Simulation summary

Task: estimate the r2SCAN+SOC result for a Be atom occupying a Ge lattice site (Be_{Ge}) (site 1 of 2) in Pt2Ge in P31m (1 of 9 replaced).
Answer: near-Fermi-level density of states (DOS, window half-width ≈ 0.4 eV) 0.341 states/eV per atom

Q: What does DFT-LDA give for Al4InGaSe6 in Cm (remark: doubtful: it includes the strain energy of another functional's geometry)?
A: The In5GaSe6–Al5GaSe6 mixing energy (Cm endmembers as reference) is -3.307 meV per atom.

Q: What does SevenNet-0 (machine-learned potential) give for SrPtCuAl5 in Imm2 (remark: without LO-TO splitting)?
A: The top zone-centre optical mode is 405 cm^-1.

Task: estimate the r²SCAN result for the (100) facet of Mo4Cr3 in I4/mmm (6.0 Å slab).
Answer: ⟨dNN⟩ 2.418 Å, separation of the film's two opposite outermost atomic planes 4.437 Å and shortest interatomic contact 2.337 Å

Task: estimate the TPSS result for SrPdSi2Ge in C2 (remark: doubtful: it includes the strain energy of another functional's geometry).
Answer: SrPdSi3–SrPdGe3 mixing energy (I4mm endmembers as reference) 13.85 meV per atom

Task: estimate the PET-OMat-S (machine-learned potential) result for the (100) facet of Cu2InAlTe4 in I-4 (9.1 Å slab).
Answer: E_surf 0.50 J m-2

Task: estimate the HSE result for Au4Ag2Li2Cd in C2/m.
Answer: ΔHf -0.29 eV per atom

Task: estimate the HSE result for the (100) surface of Li2BaSiTe4 in I-42m (11.2 Å film).
Answer: IP 5.97 eV

Task: estimate the PET-OMAD-S (machine-learned potential) result for Zr2Nb2C3 in C2/m.
Answer: VRH shear modulus G 135.9 GPa, E_VRH 329.3 GPa, isotropic Poisson ratio (VRH) 0.211, vL (polycrystal) 7.231 km/s, polycrystalline shear wave velocity 4.374 km/s and θD from elastic constants 604.6 K

Task: estimate the HSE result for the (100) surface of AgCu in P4/nmm (5.7 Å film).
Answer: workfunction 4.18 eV

Task: estimate the r2SCAN+D3(BJ) result for the (10-10) facet of PtAs in P63/mmc (10.1 Å slab).
Answer: calculated Eg 0.00 eV

Task: estimate the GGA-PBEsol result for the (110) surface of Mg4CuO5 in I4/mmm (8.4 Å film) (remark: doubtful).
Answer: workfunction 3.67 eV

Q: What does r²SCAN give for the (10-11) surface of Pd4Ag in R-3m (9.5 Å film)?
A: The workfunction is 4.83 eV.

Task: estimate the r²SCAN result for the (100) facet of YNi2SiP in I4mm (3.9 Å slab).
Answer: ⟨dNN⟩ 2.304 Å, separation of the film's two opposite outermost atomic planes 2.460 Å and shortest interatomic contact 2.205 Å

Q: What does PET-OMAD-S (machine-learned potential) give for HfTi2Cu4Si4 in Imm2?
A: The ΔHf is -0.52 eV per atom.

Task: estimate the HSE result for a (101)-oriented film of Sc2Sb (approx. thickness 7 Å, Cu instead of the outermost Sc).
Answer: workfunction 4.16 eV